Simulation summary

Calculations on the (110) face of MnCo₄Ge₆ [I4̄2m, tetragonal] with r²SCAN yield a γ_surf of 1.32 J/m2.

Calculations on the (221) face of ScNi₄Si [Cmmm, orthorhombic] (spin-restricted) with r²SCAN yield a γ_surf of 2.18 J/m2.

Calculations on the (102) face of Ba₂CaO₃ [Fddd, orthorhombic] with r²SCAN yield a γ_surf of 0.53 J/m2.

Calculations on the (101) face of Li₃RhAl₄ [I4/mmm, tetragonal] with r²SCAN yield a γ_surf of 1.05 J/m2.

With r2SCAN+rVV10, we obtain for the (10-11) surface of Cs3OBr [P63/mmc] a γ_surf of 0.26 J/m2.

Calculations on the (230) face of Mg₃MoN₄ [Pmn2₁, orthorhombic] with r²SCAN yield a γ_surf of 1.33 J/m2.

Calculations on the (111) surface of HfTaB2 [Amm2] with r²SCAN yield a γ_surf of 3.07 J/m2.

Calculations on the (0001) face of PtAgBi₂ [P3̄m1, trigonal] with r2SCAN+rVV10 yield a γ_surf of 0.89 J/m2.

With r²SCAN, we obtain for the (015) face of Lu₃Mn₄Ge₄ [Immm, orthorhombic] a γ_surf of 1.47 J/m2.

With r²SCAN, we obtain for the (111) face of CaFe₄Al₈ [I4/mmm, tetragonal] a γ_surf of 1.65 J/m2.

Calculations on the (110) face of CoGa₄Al [I4/mcm, tetragonal] (spin-restricted) with r²SCAN yield a γ_surf of 0.96 J/m2.

With r²SCAN, we obtain for the (131) face of Ti₃NiO [Cmcm, orthorhombic] (spin-restricted) a γ_surf of 2.11 J/m2.

Calculations on the (211) face of Ni₇O₈ [Fm3̄m, cubic] with r2SCAN+U yield a γ_surf of 2.08 J/m2.

With r²SCAN, we obtain for the (116) surface of Au7ZnAl2 [I4/mmm] a γ_surf of 0.90 J/m2.

With r²SCAN, we obtain for the (112) face of Co₅SiB₂ [I4/mcm, tetragonal] a γ_surf of 2.36 J/m2.

Calculations on the (021) face of POBr₂F (phosphoryl dibromide fluoride) [Pnma, orthorhombic] with r2SCAN+rVV10 yield a γ_surf of 0.13 J/m2.

Calculations on the (110) face of Mn₄Fe₂Ga₃ [I4/mmm, tetragonal] with r²SCAN yield a γ_surf of 1.30 J/m2.

Calculations on the (310) face of Ti₄Co₄Ge₇ [I4/mmm, tetragonal] (spin-restricted) with r²SCAN yield a γ_surf of 1.74 J/m2.

With r²SCAN, we obtain for the (110) face of Cd₂Ge₂Sb₃N [C2, monoclinic] a γ_surf of 0.43 J/m2.

Calculations on the (101) face of chalcopyrite-type CuPN₂ with r²SCAN (remark: may be polar) yield a γ_surf of 1.77 J/m2.

With r²SCAN, we obtain for the (201) surface of ScRuSi [Pnma] a γ_surf of 1.84 J/m2.

Calculations on the (102) surface of chalcopyrite LiGaTe2 [I-42d] with r²SCAN yield a γ_surf of 0.36 J/m2.

Calculations on the (101) surface of RbInTe [Pnma] with r²SCAN yield a γ_surf of 0.15 J/m2.

Calculations on the (110) surface of Cs3SbS3 [P213] with r2SCAN+rVV10 yield a γ_surf of 0.27 J/m2.

With r²SCAN, we obtain for the (110) face of CaBeO₂ [I4̄2d, tetragonal] a γ_surf of 0.64 J/m2.

Calculations on the (11-23) surface of Ir2Si3 [R-3c] (another cut) with r²SCAN yield a γ_surf of 1.42 J/m2.

Calculations on the (0001) face of Ti₁₀Si₃As₃ [P6̄2m, hexagonal] with r²SCAN yield a γ_surf of 1.69 J/m2.

With r²SCAN, we obtain for the (310) face of Fe₈Co₂Ga [C2/m, monoclinic] a γ_surf of 2.52 J/m2.

With r²SCAN, we obtain for the (120) surface of MnCoSi2 [P21] a γ_surf of 1.87 J/m2.

Calculations on the (11-20) surface of Nb3Te4 [P63/m] with r²SCAN yield a γ_surf of 0.61 J/m2.

With r²SCAN, we obtain for the (311) face of pyrochlore bismuth ruthenate a γ_surf of 1.07 J/m2.

With r²SCAN, we obtain for the (110) face of Hf₇SiO₁₆ [P1, triclinic] a γ_surf of 1.41 J/m2.